Calculated properties

## rhombohedral NaAgBi2O6 (space group No. 146)
SevenNet-l3i5 (machine-learned potential) results
remark: doubtful: the cell and its end members may not have kept one structure
energy of mixing from AgBiO3 and NaBiO3 in the R-3 structure: -3.121 meV/atom